Calculated properties

amorphous Ga$_{2}$O$_{3}$ (a-Ga$_{2}$O$_{3}$), Ga atom (neighbours O at 1.83, 1.83, 1.86 and 1.88 Å; nearest metal Ga at 2.87 Å; 3.99 Å from the defect) at interstitial H (charge 0; as a hydroxyl; nearest metals Ga at 2.1 Å, Ga at 2.5 Å, Ga at 2.6 Å, Ga at 3.0 Å and Ga at 3.0 Å) / HSE06 on r²SCAN geometries (remark: not checked against measurements; a learned potential made the glass; it may ionize in a larger cell; this method's Ga and In couplings were 30 to 70% too small in two measured radicals; the isotropic part lacks core polarization; this form is never the stable one in HSE06) / isotropic component of the ⁶⁹Ga hyperfine coupling tensor 81.0 MHz / smallest-magnitude principal component of the ⁶⁹Ga HFC tensor 79.0 MHz / ⁶⁹Ga HFC tensor principal value of intermediate magnitude 79.0 MHz / largest-magnitude principal value of the ⁶⁹Ga hyperfine tensor 85.0 MHz
scission of the Si-N bond of SiH(OH)$_{2}$-NHSiH$_{3}$ (a Si3N4 model cluster) by OH⁻ in aqueous solution, 3 further explicit waters, etchant at 1 mol/L, associative path / ωB97M-V/SMD//B3LYP-D4 (remark: this method missed its lab check; in ωB97M-V/SMD it lies below a neighboring minimum, so is no barrier from that side) / TS3 free energy vs. free reactants (Si-N bond rupture, 25 °C) 32.3 kJ mol⁻¹
rutile SnO2 (P42/mnm), interstitial As / DD-RSH-CAM (remark: a lower state may be missing; an unsure finite-size correction; the host's gap may be too wide; this method missed its lab check) / transition level (5+/3+) above E$_{v}$ 2.48 eV / transition level (5+/3+) below E$_{c}$ 1.67 eV
rhodium silicide (No. 62), (111)-oriented surface, outer planes as cut: Si/Rh/Rh/Si at depths of 0.0/0.8/1.1/1.9 Å, axes: 5.6 × 3.1 × 6.4 Å / r²SCAN+rVV10//rev-vdW-DF2 (remark: not checked against measurements; the surface reconstructs far from this termination) / surface energy σ 2.5 J/m^2
gas-phase dissociation ZnMe(nPr) → Zn(nPr) + CH3 / B2GP-PLYP-D3(BJ)//ωB97X-D3(BJ) (remark: not checked against measurements) / BDE at 0 K 2.99 eV
β-Si$_{3}$N$_{4}$(0001) with surface group densities of 6.0 nm⁻² (OH) and 6.0 nm⁻² (NH), reaction O-H* + Ru(EtCp)(dmpd) → O-Ru(dmpd)* + EtCpH (Ru(EtCp)(dmpd) = (2,4-dimethylpentadienyl)(ethylcyclopentadienyl)ruthenium), 1.50 nm² cell / rev-vdW-DF2//r²SCAN+rVV10 (remark: r2SCAN+rVV10 missed its lab check on barriers; the slab has a lower form) / barrier height measured from the adsorbed state 1.57 eV / TS energy relative to separated reactants 0.70 eV
boron-doped AlN, rocksalt phase, doping level 20.8% of cation sites, stress-free, one quasi-random Al38B10N48 cell / GGA-PBEsol (remark: not checked against measurements) / a-axis lattice constant 4.058 Å
electron-impact cracking of SiFI2 gas to SiI2⁺ + F + 2e⁻ / PBE0-D3(BJ)//ωB97X-D3(BJ) (remark: not checked against measurements) / minimum energy thermochemically required for the reaction at 0 K 13.25 eV